First-principles data

- Ag5Ti2F13 (C2/m): RPBE (remark: doubtful: it includes the strain energy of another functional's geometry) E_form -2.05 eV atom⁻¹
- Pb2ZrTiO6 (I4/m), +3% biaxial strain in the (001) plane: LDA mean atomic volume 13.1 A^3/atom
- ordered NiSe0.5Te0.5, isolated sheet, uniaxial ε = +1.2% along the shortest lattice translation: PET-OMAD-S (machine-learned potential) strain energy per atom 0.159 meV atom⁻¹, 2D uniaxial stress σ (positive in tension) 0.222 N/m
- Ti3SiO8 (C2/m): GFN1-xTB (tight binding) hole effective mass (harmonic mean over directions) 1.041 mₑ
- chalcopyrite AgInSe2 (I-42d), (001) biaxial strain, ε = +2%: PBEsol strain energy per atom 2.741 meV atom⁻¹, average in-plane stress (tensile positive) 0.797 GPa
- trigonal ZrSiC2 (P3m1): LDA (remark: doubtful) m_e* 0.78 mₑ
- ZrSe2, isolated sheet: HSEsol calculated E_g 1.01 eV
- orthorhombic ZrNb (Cmmm): MACE-MPA-0 (machine-learned potential) mean atomic volume 20.5 A^3/atom
- GaN, (0001) biaxial strain, ε = -1%: PBE strain energy per atom 2.949 meV atom⁻¹, average in-plane stress (tensile positive) -4.069 GPa
- monoclinic TiSiO4 (C2/m), uniaxial strain ∥ [010]: -1.5%: r2SCAN largest Ti–ligand distance in the first coordination shell 1.977 Å, mean lateral strain ε_lat 0.481 %
- Hf2Sn2S3Se5, isolated sheet: PBEsol ionization energy 5.96 eV
- ZnPt2In3 (R3m): WC E_form -0.39 eV atom⁻¹